DFT results

- oxidation of the Si-Si bond in the silicon cluster model SiH(SiH3)2-SiH3 by aqueous H2O2/HF, 3 further explicit waters, etchant at 1 mol/L, its parts already together, multistep oxidation: LC-ωPBE-D3(BJ)/SMD//B3LYP-D4 (remark: this method missed its lab check) Gibbs energy change ΔG for forming the prereaction complex from the separated reactants at 25 °C 29.5 kJ mol⁻¹, G_rel of the 1st TS (Si–O formation with 4-fold H transfer, 25 °C, separated reactants as reference) 107.7 kJ mol⁻¹, Gibbs energy of the uncleaved intermediate referenced to infinitely separated reactants at 25 °C 104.7 kJ mol⁻¹, ΔG(isolated reactants → TS2) at 25 °C (Si-O formation, Si-Si and O-O cleavage and 2 H transfers in TS2) 141.6 kJ mol⁻¹, relative Gibbs energy of the post-reaction complex (25 °C, separated reactants as zero) -448.6 kJ mol⁻¹
- splitting of the silicon model compound SiH2(OH)-Si(SiH3)3 at the Si-Si bond by the HF2⁻ anion in water, 3 further explicit waters, etchant at 1 mol/L, associative path: r2SCAN-D4/SMD//B3LYP-D4 (remark: this method missed its lab check) Gibbs energy change ΔG for forming the prereaction complex from the separated reactants at 25 °C 12.1 kJ mol⁻¹, G_rel of the 1st TS (Si–F formation with 2-fold H transfer, 25 °C, separated reactants as reference) 42.8 kJ mol⁻¹, Gibbs free energy of the first intermediate (adduct) relative to the separated reactants at 25 °C 27.0 kJ mol⁻¹, G(TS2) − G(separated reactants) for the Si–Si bond-breaking step at 25 °C 29.2 kJ mol⁻¹, Gibbs energy of the 2nd intermediate with respect to the infinitely separated reactants at 25 °C (bond ruptured, new group attached to the centre) 10.6 kJ mol⁻¹, free energy of the third activated complex (H transfer) relative to the sum of the individual reactant free energies at 25 °C 15.4 kJ mol⁻¹
- cleavage of the Si–Br bond in the SiH(SiH3)2–Br cluster model of halogen-etched silicon by HF2⁻ in aqueous solution, 3 further explicit waters, etchant at 1 mol/L, associative path: PBE0-D3(BJ)/SMD//B3LYP-D4 (remark: this method missed its lab check) Gibbs energy change ΔG for forming the prereaction complex from the separated reactants at 25 °C 27.1 kJ mol⁻¹, free energy ΔG of the reaction intermediate referenced to infinitely separated reactants (adduct, 25 °C) -7.0 kJ mol⁻¹, Gibbs free energy of TS2 (Si–Br bond cleavage) relative to the separated reactants at 25 °C 58.4 kJ mol⁻¹, relative Gibbs energy of the post-reaction complex (25 °C, separated reactants as zero) -30.5 kJ mol⁻¹
- Si–O bond cleavage by aqueous HF2⁻ at SiF2-O in the SiF2O(SiH2O)2 ring (a cluster model of strained SiO2), 3 further explicit waters, etchant at 1 mol/L, associative path: r2SCAN-D4/SMD//B3LYP-D4 (remark: this method missed its lab check) Gibbs energy change ΔG for forming the prereaction complex from the separated reactants at 25 °C 15.6 kJ mol⁻¹, Gibbs free energy of the first transition state (Si-F bond formation) relative to the separated reactants at 25 °C 16.9 kJ mol⁻¹, Gibbs free energy of the first intermediate (adduct) relative to the separated reactants at 25 °C 2.0 kJ mol⁻¹, Gibbs free energy of TS2 (Si–O bond formation with H transfer) relative to the separated reactants at 25 °C 12.6 kJ mol⁻¹, Gibbs free energy of the second intermediate (adduct) relative to the separated reactants at 25 °C -5.3 kJ mol⁻¹, Gibbs free energy of TS3 (2 H transfers) relative to the separated reactants at 25 °C 0.4 kJ mol⁻¹
- aqueous cleavage of the Si-P bond of SiH2(OH)-PH2 (a cluster model of phosphorus-doped silicon) by water, 3 further explicit waters, in pure water, associative path: DLPNO-CCSD(T)/CBS//B3LYP-D4 plus ωB97M-V/SMD solvation (remark: this method missed its lab check) Gibbs energy change ΔG for forming the prereaction complex from the separated reactants at 25 °C 19.4 kJ mol⁻¹, G_rel of the 1st TS (Si–O formation with 3-fold H transfer, 25 °C, separated reactants as reference) 102.1 kJ mol⁻¹, free energy ΔG of the reaction intermediate referenced to infinitely separated reactants (adduct, 25 °C) 82.0 kJ mol⁻¹, ΔG(TS2, Si–P cleavage + 3 H transfers) vs. separated reactants at 25 °C 107.5 kJ mol⁻¹, relative Gibbs energy of the post-reaction complex (25 °C, separated reactants as zero) -62.0 kJ mol⁻¹
- the aqueous cleavage of the Si-N bond of Si(OH)3-NHCH3 (a cluster model of SiCN) by water, 3 further explicit waters, in pure water, associative path: ωB97M-V/C-PCM//B3LYP-D4 (remark: this method missed its lab check) Gibbs energy change ΔG for forming the prereaction complex from the separated reactants at 25 °C 13.2 kJ mol⁻¹, Gibbs free energy of the first intermediate (adduct) relative to the separated reactants at 25 °C 52.3 kJ mol⁻¹, Gibbs free energy of the second intermediate (adduct) relative to the separated reactants at 25 °C -10.8 kJ mol⁻¹, Gibbs free energy of TS3 (Si-N bond cleavage) relative to the separated reactants at 25 °C 0.2 kJ mol⁻¹, relative Gibbs energy of the post-reaction complex (25 °C, separated reactants as zero) -31.6 kJ mol⁻¹
- aqueous cleavage of the Sn-O bond of Sn(OH)3-OZn(OH)(H2O)2 (a cluster model of an oxide of In, Ga, Zn or Sn, such as IGZO or ITO) by acid hydrolysis with H3O⁺, 3 further explicit waters, etchant at 1 mol/L, hydrolysis: ωB97M-V/SMD//B3LYP-D4 (remark: this method missed its lab check; includes the metal's uptake of water; the metal may hold too few waters; forms with a further bridge, which can be much lower, were left out) Gibbs energy change ΔG for forming the prereaction complex from the separated reactants at 25 °C -114.3 kJ mol⁻¹, Gibbs free energy of activation for Sn–O bond cleavage at 25 °C relative to the separated reactants -38.2 kJ mol⁻¹, relative Gibbs energy of the post-reaction complex (25 °C, separated reactants as zero) -85.6 kJ mol⁻¹
- Si–O bond-breaking step in the wet etching of SiO2 (modeled by the Si(OH)3-OSi(OH)3 cluster) by aqueous HF with HCl, 3 further explicit waters, etchant at 1 mol/L, its parts already together, associative path: PBE0-D3(BJ)/SMD//B3LYP-D4 (remark: this method missed its lab check) Gibbs energy change ΔG for forming the prereaction complex from the separated reactants at 25 °C 3.6 kJ mol⁻¹, free energy of TS1 (Si–F formation with H transfer) relative to the isolated reactants at 25 °C 49.5 kJ mol⁻¹, Gibbs free energy of the first intermediate (adduct) relative to the separated reactants at 25 °C 26.6 kJ mol⁻¹, Gibbs free energy of the second intermediate (adduct) relative to the separated reactants at 25 °C 21.8 kJ mol⁻¹, Gibbs free energy of TS3 (Si-O bond cleavage) relative to the separated reactants at 25 °C 27.7 kJ mol⁻¹, relative Gibbs energy of the post-reaction complex (25 °C, separated reactants as zero) -3.5 kJ mol⁻¹
- HCl attack on an In(OH)2(H2O)-NHIn(OH)2(H2O) cluster representing InN with In–N bond rupture in aqueous medium, 3 further explicit waters, etchant at 1 mol/L, its parts already together, a path on which the metal first binds the new group: PBE0-D3(BJ)/SMD//B3LYP-D4 (remark: this method missed its lab check; includes the metal's uptake of water; the metal may hold too few waters; forms with a further bridge, which can be much lower, were left out) Gibbs energy change ΔG for forming the prereaction complex from the separated reactants at 25 °C -74.1 kJ mol⁻¹, Gibbs free energy of the intermediate (bond intact, new non-water ligand on the metal) relative to the separated reactants at 25 °C -90.4 kJ mol⁻¹, Gibbs free energy of TS2 (In–N bond cleavage) relative to the separated reactants at 25 °C -36.0 kJ mol⁻¹, relative Gibbs energy of the post-reaction complex (25 °C, separated reactants as zero) -89.2 kJ mol⁻¹
- Si–H bond oxidation by peracetic acid (PAA) in water for the Si(GeH3)F2-H cluster model of SiGe, 3 further explicit waters, etchant at 1 mol/L, multistep oxidation: r2SCAN-D4/SMD//B3LYP-D4 (remark: this method missed its lab check) Gibbs energy change ΔG for forming the prereaction complex from the separated reactants at 25 °C 25.2 kJ mol⁻¹, free energy of TS1 (Si–O formation with H transfer) relative to the isolated reactants at 25 °C 21.7 kJ mol⁻¹, free energy ΔG of the reaction intermediate referenced to infinitely separated reactants (adduct, 25 °C) 22.5 kJ mol⁻¹, second transition-state free energy at 25 °C for oxygen–hydrogen bond formation with hydrogen transfer and cleavage of the Si–H and O–O bonds, referenced to infinitely separated reactants 24.0 kJ mol⁻¹, relative Gibbs energy of the post-reaction complex (25 °C, separated reactants as zero) -437.3 kJ mol⁻¹
- HCl attack on a Ga(OH)2(H2O)-NH2 cluster representing GaN with Ga–N bond rupture in aqueous medium, 3 further explicit waters, etchant at 1 mol/L, its parts already together, a path on which the metal first binds the new group: PBE0-D3(BJ)/SMD//B3LYP-D4 (remark: this method missed its lab check; includes the metal's uptake of water; the metal may hold too few waters) Gibbs energy change ΔG for forming the prereaction complex from the separated reactants at 25 °C -22.5 kJ mol⁻¹, Gibbs free energy of the first transition state (Ga-Cl bond formation) relative to the separated reactants at 25 °C -12.0 kJ mol⁻¹, Gibbs free energy of the intermediate (bond intact, new non-water ligand on the metal) relative to the separated reactants at 25 °C -34.7 kJ mol⁻¹, Gibbs free energy of TS2 (Ga–N bond cleavage) relative to the separated reactants at 25 °C 8.2 kJ mol⁻¹, relative Gibbs energy of the post-reaction complex (25 °C, separated reactants as zero) -40.4 kJ mol⁻¹
- aqueous cleavage of the Ge-Si bond of Ge(OSiH3)(SiH3)2-SiH3 (a cluster model of SiGe under its native oxide) by water, 3 further explicit waters, in pure water, direct path with no adduct: LC-ωPBE-D3(BJ)/SMD//B3LYP-D4 (remark: this method missed its lab check) Gibbs energy change ΔG for forming the prereaction complex from the separated reactants at 25 °C 20.8 kJ mol⁻¹, G(TS) − G(separated reactants) at 25 °C for forming Ge-O, breaking Ge-Si and transferring H 173.3 kJ mol⁻¹, relative Gibbs energy of the post-reaction complex (25 °C, separated reactants as zero) 5.9 kJ mol⁻¹
- the aqueous cleavage of the Si-N bond of Si(NH2)3-N(SiH3)2 (a cluster model of silicon nitride) by H3PO4 with H3O⁺, 3 further explicit waters, etchant at 1 mol/L, its parts already together, associative path: r2SCAN-D4/SMD//B3LYP-D4 (remark: this method missed its lab check) Gibbs energy change ΔG for forming the prereaction complex from the separated reactants at 25 °C -38.8 kJ mol⁻¹, Gibbs free energy of the first transition state (Si-O bond formation) relative to the separated reactants at 25 °C -20.9 kJ mol⁻¹, Gibbs free energy of the first intermediate (adduct) relative to the separated reactants at 25 °C -100.7 kJ mol⁻¹, Gibbs free energy of the second intermediate (adduct) relative to the separated reactants at 25 °C -82.7 kJ mol⁻¹, TS3 free energy referenced to the free reactants (Si-O bond making, 25 °C) -73.5 kJ mol⁻¹, Gibbs free energy of the third intermediate (adduct) relative to the separated reactants at 25 °C -115.4 kJ mol⁻¹
- aqueous cleavage of the Ti-O bond of Ti(OH)3-OSi(OH)3 (a cluster model of a silicate of Ti) by water, 3 further explicit waters, in pure water, hydrolysis: ωB97M-V/C-PCM//B3LYP-D4 (remark: this method missed its lab check; includes the metal's uptake of water; the metal may hold too few waters; forms with a further bridge, which can be much lower, were left out) Gibbs energy change ΔG for forming the prereaction complex from the separated reactants at 25 °C -4.3 kJ mol⁻¹, Gibbs free energy of activation for Ti–O bond cleavage at 25 °C relative to the separated reactants 29.3 kJ mol⁻¹, relative Gibbs energy of the post-reaction complex (25 °C, separated reactants as zero) 21.7 kJ mol⁻¹
- the aqueous cleavage of the Si-O bond of C6H18O3Si3 (SMILES C[Si]1(C)O[Si](C)(C)[O:2][Si:1](C)(C)O1, between its mapped atoms) by water, 3 further explicit waters, in pure water, direct path with no adduct: ωB97M-V/C-PCM//B3LYP-D4 (remark: this method missed its lab check) Gibbs energy change ΔG for forming the prereaction complex from the separated reactants at 25 °C 35.4 kJ mol⁻¹, Gibbs energy of activation Δ‡G at 25 °C referenced to the separated reactants (Si–O bond making and breaking, 4 hydrogen transfers) 156.0 kJ mol⁻¹, relative Gibbs energy of the post-reaction complex (25 °C, separated reactants as zero) 25.5 kJ mol⁻¹
- aqueous reaction Si(NHSiH3)2F-NHSiH3 + HF + H3O⁺ (Si–N cleavage, silicon nitride cluster model), 3 further explicit waters, etchant at 1 mol/L, its parts already together, associative path: DLPNO-CCSD(T)/CBS//B3LYP-D4 plus ωB97M-V/SMD solvation (remark: this method missed its lab check) Gibbs energy change ΔG for forming the prereaction complex from the separated reactants at 25 °C 20.5 kJ mol⁻¹, Gibbs free energy of the first transition state (Si-F bond formation) relative to the separated reactants at 25 °C 32.3 kJ mol⁻¹, Gibbs free energy of the first intermediate (adduct) relative to the separated reactants at 25 °C -10.9 kJ mol⁻¹, Gibbs free energy of the second intermediate (adduct) relative to the separated reactants at 25 °C -11.7 kJ mol⁻¹, ΔG of TS2 vs. separated reactants (H transfer, 25 °C) -10.8 kJ mol⁻¹, Gibbs free energy of the third intermediate (adduct) relative to the separated reactants at 25 °C -29.0 kJ mol⁻¹
- the aqueous cleavage of the Ta-N bond of TaO(OH)2-NHTaO(OH)2 (a cluster model of the oxidised surface of a nitride of Ta) by OH⁻, 3 further explicit waters, etchant at 1 mol/L, hydrolysis: PBE0-D3(BJ)/SMD//B3LYP-D4 (remark: this method missed its lab check; includes the metal's uptake of water; the metal may hold too few waters; forms with a further bridge, which can be much lower, were left out) Gibbs energy change ΔG for forming the prereaction complex from the separated reactants at 25 °C -133.0 kJ mol⁻¹, Gibbs free energy of activation for Ta–N bond cleavage at 25 °C relative to the separated reactants -102.5 kJ mol⁻¹, relative Gibbs energy of the post-reaction complex (25 °C, separated reactants as zero) -147.7 kJ mol⁻¹
- attack of HF2⁻, accompanied by NH4⁺, that cleaves the W–O bond of WO2(OH)-OWO2OH (a molecular model of WO3) in water, 3 further explicit waters, etchant at 1 mol/L, its parts already together, a path on which the metal first binds the new group: ωB97M-V/C-PCM//B3LYP-D4 (remark: this method missed its lab check; includes the metal's uptake of water; the metal may hold too few waters; forms with a further bridge, which can be much lower, were left out) Gibbs energy change ΔG for forming the prereaction complex from the separated reactants at 25 °C -64.6 kJ mol⁻¹, Gibbs free energy of the first transition state (W-F bond formation) relative to the separated reactants at 25 °C -20.8 kJ mol⁻¹, free energy of intermediate 1 (bond not yet cleaved, new ligand other than water bound to the metal) at 25 °C with respect to the separated reactants -69.3 kJ mol⁻¹, Gibbs free energy of TS2 (W–F bond formation with H transfer) relative to the separated reactants at 25 °C -54.3 kJ mol⁻¹, relative free energy of the bond-intact second intermediate bearing a new non-aqua ligand on the metal (25 °C, sum of isolated reactants set to zero) -106.9 kJ mol⁻¹, Gibbs free energy of TS3 (W-O bond cleavage) relative to the separated reactants at 25 °C -48.8 kJ mol⁻¹
- GeH(GeH3)(OH)-GeH3 + H2O2 reaction in water (Ge–Ge bond oxidation, Ge cluster model), 3 further explicit waters, etchant at 1 mol/L, multistep oxidation: PBE0-D3(BJ)/SMD//B3LYP-D4 (remark: this method missed its lab check) Gibbs energy change ΔG for forming the prereaction complex from the separated reactants at 25 °C 17.8 kJ mol⁻¹, G_rel of the 1st TS (Ge–O formation with 2-fold H transfer, 25 °C, separated reactants as reference) 103.5 kJ mol⁻¹, free energy ΔG of the reaction intermediate referenced to infinitely separated reactants (adduct, 25 °C) 94.2 kJ mol⁻¹, ΔG‡ of TS2 measured from the separated reactants at 25 °C (Ge–O formation with Ge–Ge and O–O scission) 140.6 kJ mol⁻¹, relative Gibbs energy of the post-reaction complex (25 °C, separated reactants as zero) -343.5 kJ mol⁻¹
- the aqueous cleavage of the Si-O bond of Si(OH)3-OSiH3 (a cluster model of SiO2) by water (helped by ethylenediamine), 3 further explicit waters, etchant at 1 mol/L, associative path: r2SCAN-D4/SMD//B3LYP-D4 (remark: this method missed its lab check) Gibbs energy change ΔG for forming the prereaction complex from the separated reactants at 25 °C -11.9 kJ mol⁻¹, G_rel of the 1st TS (Si–O formation with 2-fold H transfer, 25 °C, separated reactants as reference) 34.4 kJ mol⁻¹, free energy ΔG of the reaction intermediate referenced to infinitely separated reactants (adduct, 25 °C) 22.3 kJ mol⁻¹, Gibbs free energy of TS2 (Si–O bond cleavage) relative to the separated reactants at 25 °C 41.7 kJ mol⁻¹, relative Gibbs energy of the post-reaction complex (25 °C, separated reactants as zero) -7.0 kJ mol⁻¹
- oxidative attack of H2O2 on the Ge–Si bond of the GeH2(SiH3)–SiH3 cluster model of SiGe in water, 3 further explicit waters, etchant at 1 mol/L, multistep oxidation: LC-ωPBE-D3(BJ)/SMD//B3LYP-D4 (remark: this method missed its lab check) Gibbs energy change ΔG for forming the prereaction complex from the separated reactants at 25 °C 28.8 kJ mol⁻¹, Gibbs energy of the uncleaved intermediate referenced to infinitely separated reactants at 25 °C 105.9 kJ mol⁻¹, Gibbs energy of the second transition state relative to the separated reactants (Ge-O forms, Ge-Si breaks, O-O breaks and 2 H transfers, 25 °C) 148.8 kJ/mol, relative Gibbs energy of the post-reaction complex (25 °C, separated reactants as zero) -391.0 kJ mol⁻¹
- oxidative attack of H2O2 on the Ga–N bond of the GaCl2(H2O)–NH2 cluster model of GaN in water, 3 further explicit waters, etchant at 1 mol/L, multistep oxidation: ωB97M-V/C-PCM//B3LYP-D4 (remark: this method missed its lab check; includes the metal's uptake of water; the metal may hold too few waters) Gibbs energy change ΔG for forming the prereaction complex from the separated reactants at 25 °C 15.3 kJ mol⁻¹, G_rel of the 1st TS (Ga–O formation with 3-fold H transfer, 25 °C, separated reactants as reference) 65.9 kJ mol⁻¹, Gibbs free energy of the intermediate (bond intact, new non-water ligand on the metal) relative to the separated reactants at 25 °C 22.1 kJ mol⁻¹, relative Gibbs energy of the post-reaction complex (25 °C, separated reactants as zero) -81.9 kJ mol⁻¹
- the aqueous cleavage of the Al-O bond of Al(OH)2(H2O)-OSi(OH)3 (a cluster model of a silicate of Al) by H2O2 (keeping its O-O bond), 3 further explicit waters, etchant at 1 mol/L, a path on which the metal first binds the new group: r2SCAN-D4/SMD//B3LYP-D4 (remark: this method missed its lab check; includes the metal's uptake of water; the metal may hold too few waters; forms with a further bridge, which can be much lower, were left out) Gibbs energy change ΔG for forming the prereaction complex from the separated reactants at 25 °C -21.3 kJ mol⁻¹, Gibbs free energy of the first transition state (Al-O bond formation) relative to the separated reactants at 25 °C -7.6 kJ mol⁻¹, free energy of intermediate 1 (bond not yet cleaved, new ligand other than water bound to the metal) at 25 °C with respect to the separated reactants -9.4 kJ mol⁻¹, ΔG of TS2 vs. separated reactants (H transfer, 25 °C) -1.5 kJ mol⁻¹, relative free energy of the bond-intact second intermediate bearing a new non-aqua ligand on the metal (25 °C, sum of isolated reactants set to zero) -6.7 kJ mol⁻¹, free energy of the third activated complex (H transfer) relative to the sum of the individual reactant free energies at 25 °C 18.2 kJ mol⁻¹
- Si–O bond cleavage in Si(OSiH3)(OH)F-OSiH3 (a cluster model of SiO2) by F⁻ in aqueous solution, 3 further explicit waters, etchant at 1 mol/L, associative path: PBE0-D3(BJ)/SMD//B3LYP-D4 (remark: this method missed its lab check) Gibbs energy change ΔG for forming the prereaction complex from the separated reactants at 25 °C 13.4 kJ mol⁻¹, Gibbs free energy of the first transition state (Si-F bond formation) relative to the separated reactants at 25 °C 33.8 kJ mol⁻¹, free energy ΔG of the reaction intermediate referenced to infinitely separated reactants (adduct, 25 °C) 8.3 kJ mol⁻¹, Gibbs free energy of TS2 (Si–O bond cleavage) relative to the separated reactants at 25 °C 69.0 kJ mol⁻¹, relative Gibbs energy of the post-reaction complex (25 °C, separated reactants as zero) 21.2 kJ mol⁻¹